First-principles data

Sc2InAl2N5 in R3m was studied in r2SCAN+D3(BJ), where its heat of formation equals -1.40 eV per atom.
Sn2Ge2SSe2Te in Pmm2 was studied in DFT (LDA) (remark: doubtful: it includes the strain energy of another functional's geometry), where its heat of formation equals -0.24 eV per atom.
ScSi2 in Cmcm was studied in optB86b-vdW (remark: doubtful: it includes the strain energy of another functional's geometry), where its heat of formation equals -0.56 eV per atom.
TaWN2 (tantalum tungsten nitride) in Pmc2_1 was studied in DFT-r2SCAN, where its heat of formation equals -0.55 eV per atom.
Within DFT-r2SCAN, intermetallic TiRu2IrAl2 in Cmmm is found to have a heat of formation of -0.94 eV per atom.
Y3AuAl3Si2 in P-62m was studied in DFT-PBEsol, where its heat of formation equals -0.76 eV per atom.
Within DFT-HSE06, MgZnCd2Te4 (magnesium zinc cadmium telluride) in Cm is found to have a heat of formation of -0.71 eV per atom.
Within optB88-vdW, VZr2S3Se3 in P3m1 (remark: doubtful: it includes the strain energy of another functional's geometry) is found to have a heat of formation of -1.33 eV per atom.
Within PET-MAD-S 1.6 (machine-learned potential), Ag2CdSnSe2Te2 in Fmm2 is found to have a heat of formation of -0.34 eV per atom.
Within BEEF-vdW, K2CuF2Br2 in C2/m is found to have a heat of formation of -1.87 eV per atom.
Within PET-OMat-S (machine-learned potential), Mg3Cd2ZnS6 (magnesium cadmium zinc sulfide) in P-4m2 is found to have a heat of formation of -1.05 eV per atom.
RbLuO2 (rubidium lutetium oxide) in P6_3/mmc was studied in MACE-MPA-0 (machine-learned potential), where its heat of formation equals -2.90 eV per atom.
ZnCdAl2Ga2O8 in C2/m was studied in DFT-r2SCAN, where its heat of formation equals -2.22 eV per atom.
intermetallic Ta3Pd in Cmmm was studied in PET-OMat-S (machine-learned potential), where its heat of formation equals -0.18 eV per atom.
intermetallic TaNi6Ga in P4/mmm was studied in LAK (remark: doubtful: it includes the strain energy of another functional's geometry), where its heat of formation equals -0.23 eV per atom.
Within DFT-HSE06, Cs2Li2Cd2Te3Se in C2 is found to have a heat of formation of -1.07 eV per atom.